bare RuAl(110), Al atom (bonded to H and N, and to 2 Ru of the surface) of intact adsorbed AlH3(NMe3), coverage 1.00 per nm²
functional: r2SCAN+rVV10
remark: partly dissociated, with a bond stretched by over 18%
r(Al-H): 1.61 Å
r(Al-N): 2.09 Å
length of the Al-Ru bond to the substrate: 2.52 Å
Δz above the uppermost heavy atom of the adsorbate-free surface: 2.1 Å

zinc blende Ge0.5Si0.5, Ce-for-Ge substitution
functional: r2SCAN with HSE06 band edges
remark: a charge may not be stable; not converged with the cell's size; not checked against measurements
ZPL energy for electron capture by the 0 charge state: 0.65 eV

the gas-phase reaction SiMe3(NMe2) → SiHMe3 + MeN=CH2
functional: r2SCAN-D4//PBE0-D3(BJ)
remark: not checked against measurements
enthalpy of activation, ΔH‡, at T = 298 K for one step: 321.3 kJ mol⁻¹

C2 adsorbed on Ru(0001) precovered with 3.9 CN per nm², 1.02 nm² cell
functional: rev-vdW-DF2
d(C_ads–Ru_surf), shortest: 2.04 Å
d(C–C) in the adsorbate: 1.37 Å

free-standing (011) slab of monoclinic (P21/c) ZrO2 with 8 cation layers, with 1 HF taken up on each face per 38 Å² cell
functional: r2SCAN+rVV10
remark: not checked against measurements; sensitive to the arrangement of H; the k-mesh can miss a band edge
IP (average of both sides): 7.60 eV
mean of the top- and bottom-surface EAs: 3.31 eV
calculated VBM–CBM gap (counting any surface states): 4.28 eV

monoclinic HfO2, Sn_Hf-V_O pair, on the O site with 3 Hf neighbours at a mean 2.08 Å, net spin 0 μB at charge +2 and 1 μB at charge +1, in a metastable form at charge +2
functional: DD-r2SCAN
remark: one charge is never the lowest (negative U); such values missed their lab check
Franck–Condon shift dFC in charge state +2, from the geometry of charge state +1: 1.53 eV
Huang–Rhys factor on the q = +2 potential energy surface, starting from the q = +1 structure: 49
effective harmonic phonon energy of the q = +2 potential energy curve in the +2/+1 configuration coordinate diagram: 28 meV
Franck–Condon shift dFC in charge state +1, from the geometry of charge state +2: 1.52 eV
Huang–Rhys factor on the q = +1 potential energy surface, starting from the q = +2 structure: 48
effective harmonic phonon energy of the q = +1 potential energy curve in the +2/+1 configuration coordinate diagram: 28 meV

NiSi2(001)/Pca2_1-ZrO2(001)/NiSi2(001) junction in short circuit with Ni termination of both electrodes, 8 cation planes thick, fluorite-type NiSi2 strained to fit the film, abrupt single-domain model, polarization counted from cubic fluorite
functional: RPBE on r2SCAN+rVV10 geometries
remark: not checked against measurements; the electrode is strained by up to 5.8%
electric field in the film perpendicular to the interfaces (positive in the polarisation direction): 0.8 MV/cm

Al2Ca (Fd-3m), Ca_i defect
functional: RPBE
remark: not checked against measurements; its lowest form is Ca on Al's site plus Al interstitial
defect formation energy (effective), E_f^eff, for the on-stoichiometry crystal at 300 °C: 3.84 eV
binding energy Eb (Ca on Al's site and Al interstitial, positive means attraction): 0.61 eV

He–Ni pair (neutral atoms, isolated), lowest electronic state found, classical scattering by the repulsive part of the potential, by centre-of-mass energy
functional: scalar-relativistic CCSD(T)
remark: not checked against measurements; less sure, as one determinant describes the pair poorly
momentum-transport cross section for collisions at 100 eV: 1.11 Å²
momentum-transport cross section for collisions at 300 eV: 0.545 Å²
momentum-transport cross section for collisions at 1000 eV: 0.222 Å²
momentum-transport cross section for collisions at 3000 eV: 0.0792 Å²

wurtzite Al0.67Sc0.33N with Ga on 8.33% of the cation sites, (0001) film at 0% biaxial strain, one quasi-random Al28Sc16Ga4N48 cell, uniform polarization reversal through the layered hexagonal structure
functional: r2SCAN+rVV10
remark: this method missed its lab check; real films switch at far lower fields
forward intrinsic coercive field (maximum-slope estimate from the switching path): 22.8 MV/cm
intrinsic coercive field from the maximum slope of the switching path, backward: 22.9 MV/cm

the reaction BF2* → BF* + F* on Mo(111)
functional: optB88-vdW//rev-vdW-DF2
remark: not checked against measurements
ΔEr (each adsorbed species calculated separately): -0.32 eV

the transition state of the gas-phase silylation BCl3 + SiH2Cl2 → BCl2SiHCl2 + HCl, singlet path
functional: ωB97X-D3(BJ)
bond-breaking B···Cl distance: 2.12 Å
Mayer bond order (MBO) of the B–Cl bond being broken: 0.65
bond-breaking H···Si distance: 1.96 Å
Mayer bond order (MBO) of the H–Si bond being broken: 0.20
forming B–Si bond length: 2.11 Å
Mayer bond order between the bond-forming B and Si atoms: 0.68

bare wurtzite ZnO(10-10), etch step CHF3(g) → CHF2 (on 1 O) + F (on 2 Zn) (CHF3 breaking its C-F bond), 1.34 nm² cell
functional: RPBE//r2SCAN+rVV10
remark: not checked against measurements
binding energy of the reactant to the surface (negative if bound): 0.08 eV
E_rxn (product minus isolated reactants): -0.35 eV

amorphous hydrogenated silicon-rich nitride (SiN:H) with 13 atomic percent hydrogen (simulation cell Si52N56H16), reaction Si-N + H2O → Si-OH + H-N of one molecule with one Si-N bond, at one 1.78 Å bond picked for a low transition state, with the attacked Si bonded to 3 N and 1 Si, and the leaving N to 3 Si at angles of 103° and 113° to the bond
functional: rev-vdW-DF2 on r2SCAN+rVV10 geometries
remark: the same calculation in r2SCAN+rVV10 missed its lab check on reaction energies; the glass is a bond-switching model
overall reaction energy from the free gas molecule and guest-free glass to the product (negative if downhill): -0.76 eV

a-Si3N4 with 4.3 NH2/nm² and 4.3 NH/nm², reaction RuO4 → RuO4* (in which the surface's Si-N bond parts) at a full inhibitor layer of octylphosphonic acid (bound by OctPO3H2 + NH2* → PC8H18O3* + NH3; 4.3 per nm²), 1.16 nm² cell, gas at 10 Pa
functional: transition-state theory on rev-vdW-DF2//r2SCAN+rVV10
remark: not checked against measurements; from a constrained structure, not a true saddle; its edge-sharing tetrahedra may be unusually reactive; one patch of a glass that a learned potential made; the slab has a lower form; with estimated vibrations
log10 of the first-order rate constant for reaction of the adsorbed species, in s⁻¹, at 250 °C: -39.5

regular carbon-carbon bond close to the polar-face 4H-SiC/SiO2 interface in model 4, 1.1 Å into the 4H-SiC from interface 1, the Si face, (0001), of 4H-SiC against SiO2
functional: HISS
remark: one site in one model; one charge is only metastable; the defect moves or rebonds away from this site; the same calculation in HSE06 missed its lab check
Et − Ev (+1/0), 4H-SiC: -0.63 eV

Hf (P63/mmc), O_i defect, most stable site, O next to 6 Hf
functional: DFT (r2SCAN)
Bader charge on O: -1.48 e
volume of the O atom's Bader basin: 9.8 Å^3

gas-phase EI fragmentation AlHCl + e⁻ → [AlH]⁺ + Cl + 2e⁻
functional: B2GP-PLYP-D3(BJ)//ωB97X-D3(BJ)
remark: not checked against measurements
thermochemical onset at 0 K: 11.76 eV

dried amorphous SiO2, with strained, exposed Si and 1.4 free OH per nm², reaction [C6H5N]H* + MoCl5 → [C6H5N]MoCl4* + HCl at a full inhibitor layer of aniline (bound by aniline → C6H6N* + H*; 1.4 per nm²), 1.45 nm² cell, gas at 10 Pa
functional: transition-state theory on optB88-vdW//r2SCAN+rVV10
remark: not checked against measurements; one patch of a glass that a learned potential made; the slab has a lower form; with estimated vibrations
log10 of net reaction events per site per second at 250 °C, disregarding competing reactions: -5.1
log10 of net reaction events per site per second at 400 °C, disregarding competing reactions: -4.1
log10 of net reaction events per site per second at 550 °C, disregarding competing reactions: -3.4

gold at the coincidence-lattice interface between the (111) face of Cu and the (0001) face of Ru, one solute atom per 0.72 nm², matched at 13:12 surface cells, rotated by 16.1°, Ru strained by -2.7% and -2.7%
functional: DFT-PBEsol
remark: the same calculation in r2SCAN missed its lab check; an idealized interface, with no sites tried inside the Ru; the conductor would break within itself first
Rice-Wang strengthening energy per solute atom (positive = strengthening, negative = embrittling), solute remaining on the Ru surface: 0.22 eV

Si-substituted GaN (P63mc, Ga-site dopant fraction 6.25%, dopant concentration 2.7×10²¹ cm⁻³), periodic array of neutral dopants, at the undoped r2SCAN lattice, site symmetry 3m
functional: DFT (r2SCAN)
remark: not checked against measurements
average bond length around Si: 1.788 Å
d_min(Si–NN): 1.783 Å
length of the longest bond between silicon and its nearest neighbours: 1.790 Å
distance of Si from the ideal lattice position: 0.00 Å
mean nearest-neighbour distance at the substitution site in the pristine host: 1.948 Å

H_i defect in amorphous In-Zn oxide, cation ratio In:Zn = 1:2, charge +1, as a hydroxyl whose O is bonded to In at 2.17 Å, In at 2.33 Å, In at 2.34 Å, with the next O 2.24 Å from H
functional: DFT (r2SCAN)
remark: a learned potential made the glass; this method's wavenumbers just missed their lab check
calculated harmonic O-H stretch frequency: 3658 cm⁻¹
O-H bond length: 0.970 Å
Bader charge of H: 0.57 e

aqueous [Ga(C3H5O3)(H2O)4]²⁺, octahedral, singlet, ligand bound by 1 alcohol OH and 1 carboxyl O, protonated at coordinated alcohol O; ligand, in any protonation state: L-lactate
functional: ωB97M-V/SMD//B3LYP-D4 with 12 explicit outer waters
Σq_IAO(outer H2O): 0.69 e

[CH3][N]1[SiH]2[N]([CH3])[C]12[CH3] adsorbed on Ir(111)
functional: r2SCAN+rVV10//rev-vdW-DF2
remark: the same calculation in rev-vdW-DF2 missed its lab check on binding energies; a pose with a barely broken bond is lower; some starts fell apart, so it may be short-lived
adsorption Gibbs free energy ΔG_ads(T, p) at T = 200 °C and p = 10 Pa, harmonic approximation: -2.93 eV
adsorption Gibbs free energy ΔG_ads(T, p) at T = 300 °C and p = 10 Pa, harmonic approximation: -2.57 eV
adsorption Gibbs free energy ΔG_ads(T, p) at T = 400 °C and p = 10 Pa, harmonic approximation: -2.22 eV